Calculated properties

rev-vdW-DF2//r2SCAN+rVV10 predicts that the reaction Si-H* + PH3 → Si-PH2* + H2 on Si(100)-(2×1):H with one H per dimer atom (1.18 nm² of surface per supercell) (remark: r2SCAN+rVV10 missed its lab check on barriers) has an activation energy from the adsorbed state of 2.05 eV and a transition-state energy relative to the separated reactants of 1.84 eV.

RPBE//r2SCAN+rVV10 predicts that the reaction EtOH → C2H5O* + H* (by C-H scission, with the H going to the surface's N; EtOH = ethanol) on bare TiN(100) surface (1.16 nm² of surface per supercell) (remark: r2SCAN+rVV10 missed its lab check on barriers) has an activation energy from the adsorbed state of 1.54 eV and a transition-state energy relative to the separated reactants of 1.48 eV.

rev-vdW-DF2//r2SCAN+rVV10 gives the reaction O-H* + RuO4 → O-RuO3(OH)* on Cu2O(100) slab with 5.6 bridge-bonded OH per nm² (native Cu oxide model) (1.43 nm² of surface per supercell) (remark: r2SCAN+rVV10 missed its lab check on barriers; a lower path may exist; a structure isn't fully relaxed; an electron probably moves on adsorption; its electronic state is in doubt; the path was followed in a higher electronic state) an activation energy from the adsorbed state of 0.93 eV.

optB88-vdW//r2SCAN+rVV10 gives the reaction Mo(C6H6)2 → Mo(C6H6)* + C6H6 on methyl-terminated amorphous SiO2 with residual OH (2.8 Si-CH3 and 1.4 OH per nm²), a model of SiOCH (1.45 nm² of surface per supercell) (remark: r2SCAN+rVV10 missed its lab check on barriers; a lower path may exist; from a constrained structure, not a true saddle; one patch of a glass that a learned potential made; the slab may have a lower form) an activation energy from the adsorbed state of 1.37 eV.

ωB97M-V//r2SCAN+rVV10 predicts that the reaction O-H* + ZnCl2 → O-ZnCl* + HCl (first ligand exchange) on hydroxylated bixbyite In2O3(111), OH_br density = 3.4 nm⁻² (br = bridging) (slab model with a 1.78 nm² lateral cell) (remark: r2SCAN+rVV10 missed its lab check on barriers) has an activation barrier relative to the adsorbed state of 2.24 eV, a transition-state energy relative to the separated reactants of -0.17 eV, an Ea,rev (from an intermediate) of 0.52 eV and an Ea,overall incl. desorption (largest energy increase from any state to a later one) of 2.42 eV.

RPBE//r2SCAN+rVV10 gives the reaction SiMe3Cl → C3H8ClSi* + H* (by C-H scission; SiMe3Cl = chlorotrimethylsilane) on clean Cu(111) surface (0.88 nm² of surface per supercell) (remark: r2SCAN+rVV10 missed its lab check on barriers) an activation energy from the adsorbed state of 1.82 eV and a transition-state energy relative to the separated reactants of 2.22 eV.

optB88-vdW//r2SCAN+rVV10 gives the reaction N-H* + Si2H6 → N-SiH2(SiH3)* + H2 on amorphous Si2N2O with surface coverages of 1.7 nm⁻² for NH2, 3.4 nm⁻² for OH and 3.4 nm⁻² for NH (1.18 nm² of surface per supercell) (remark: r2SCAN+rVV10 missed its lab check on barriers; its edge-sharing tetrahedra may be unusually reactive; one patch of a glass that a learned potential made; the slab has a lower form) an activation energy from the adsorbed state of 1.57 eV and a transition-state energy relative to the separated reactants of 1.00 eV.

HSE06-D3(BJ)//r2SCAN+rVV10 predicts that the reaction Cl* + H* → HCl(g) (recombinative desorption) at neighbouring atoms of two dimers in one row (Si-Cl and Si-H) on otherwise bare Si(001)-(2×1) with one As atom immediately beneath the site (slab model with a 2.36 nm² lateral cell) (remark: r2SCAN+rVV10 missed its lab check on barriers; its electronic state is in doubt; no saddle was found) has a forward reaction barrier, Ea,fwd of 2.89 eV.

ωB97M-V//r2SCAN+rVV10 gives the ligand transfer Cl* + HCOOH → HCOO* + HCl, which hands HCOO to a top Hf atom (originally bonded to 4 O and 3 Cl) on surface-chlorinated monoclinic HfO2(-111) (Cl coverage: 9.2 atoms/nm²) (periodic surface cell, 1.31 nm² in area) (remark: r2SCAN+rVV10 missed its lab check on barriers; a lower path may exist; includes the strain of a crowded layer) an activation barrier relative to the adsorbed state of 1.39 eV and a transition-state energy relative to the separated reactants of 0.89 eV.

ωB97M-V//r2SCAN+rVV10 gives the reaction O-GaMe2* + H2O → O-GaMe(OH)* + CH4 (co-reactant's ligand exchange; following O-H* + GaMe3 → O-GaMe2* + CH4; the grafted Ga is bonded to two O of the surface) on amorphous InGaZnO4 with 6.9 OH/nm² (slab model with a 1.16 nm² lateral cell) (remark: r2SCAN+rVV10 missed its lab check on barriers; a lower path may exist; one patch of a glass that a learned potential made; other bonds change too; the barrier may be largely the molecule's release from another site) an activation barrier relative to the adsorbed state of 1.61 eV, a transition-state energy relative to the separated reactants of 0.66 eV and an activation energy of the reverse reaction starting from the adsorbed products of 1.66 eV.

RPBE//r2SCAN+rVV10 predicts that the ligand transfer F* + TiCl4 → Cl* + TiFCl3, which hands Cl to a top Al atom (originally bonded to 2 O and 2 F) on (0001) surface of fluorinated α-Al2O3, 10.2 F atoms/nm² (periodic surface cell, 1.37 nm² in area) (remark: r2SCAN+rVV10 missed its lab check on barriers; a higher saddle may lie on the way; a lower path may exist; the starting site has a lower form) has an activation barrier relative to the adsorbed state of 0.06 eV, a transition-state energy relative to the separated reactants of 0.31 eV, an Ea,rev (from the adsorbed products) of -0.02 eV and an Ea,overall (largest rise from any state to a later one, incl. desorption) of 0.33 eV.

HSE06-D3(BJ)//r2SCAN+rVV10 gives the reaction [C2H3O2]* + Hf(NEtMe)4 → NEtMe* + [C2H3O2]Hf(NEtMe)3 (Hf(NEtMe)4 = tetrakis(ethylmethylamido)hafnium) at a full inhibitor layer of acetic acid (bound by AcOH + NH2* → C2H3O2* + NH3; 4.3 per nm²), less one molecule per cell, on amorphous Si3N4 with 4.3 NH2 and 4.3 NH per 100 Å² of surface (1.16 nm² of surface per supercell) (remark: not checked against measurements; crowded by its periodic images; from a constrained structure, not a true saddle; its edge-sharing tetrahedra may be unusually reactive; one patch of a glass that a learned potential made; the slab has a lower form) an activation energy from the adsorbed state of 2.26 eV.

rev-vdW-DF2//r2SCAN+rVV10 gives the etch step *ReCl4 + *Cl → ReCl5(g) (the Re is an adatom, and takes Cl from the terrace) on Re(0001) with 3.8 Cl per nm² on its terrace (1.05 nm² cell) (remark: not checked against measurements; a higher saddle may lie on the way) a ΔE‡ of 0.60 eV and an Ea,rev (from the adsorbed products) of 0.20 eV.

rev-vdW-DF2//r2SCAN+rVV10 gives the reaction Me* + H* → CH4 (ligand's removal by adsorbed hydrogen; following CH4 → Me* + H*) on clean Ru(0001) (slab model with a 1.01 nm² lateral cell) (remark: not checked against measurements) a forward reaction barrier, Ea,fwd of 1.07 eV and an activation energy of the reverse reaction starting from the adsorbed products of 0.63 eV.

RPBE//r2SCAN+rVV10 gives the reaction H* + H* → H2(g) (recombinative desorption) at the two atoms of one dimer (Si-H and Si-H) on otherwise clean Si0.5Ge0.5(001)(2×1) of an unrelaxed epilayer lattice-locked to silicon, −2.0% biaxial strain (slab model with a 2.36 nm² lateral cell) (remark: r2SCAN+rVV10 missed its lab check on barriers; one random arrangement of the alloy) a forward reaction barrier, Ea,fwd of 2.30 eV and an activation energy of the reverse reaction starting from the adsorbed products of 0.74 eV.

r2SCAN+rVV10 gives the reaction Si-C + NH3 → Si-NH2 + H-C of one molecule with one Si-C bond in SiOCN (amorphous, 11 at% H, model formula Si40O40N18C10H14) (reaction at the bond whose TS lies lowest of those examined) (remark: barely checked against measurements; the glass is a bond-switching model; probably about 0.2 eV too low, to judge by coupled cluster on molecules; includes the molecule's move from another atom, where it may react more easily) a transition-state energy above the molecule's lowest state beside the bond of 0.60 eV.